Calculated properties

Sc2GaZr3N6 (C2/m) by LDA (remark: doubtful: it includes the strain energy of another functional's geometry) → ScZrN2–GaZrN2 mixing energy (P4/mmm endmembers as reference) 18.40 meV per atom